Simulation summary

BaFeSi2O6 (space group I4/mmm, #139)
functional: r2SCAN+rVV10
rigidity modulus: 31 GPa
E-modulus: 82 GPa

IrTeCl (space group P2_13, #198)
functional: HSE
calculated bandgap energy: 0.50 eV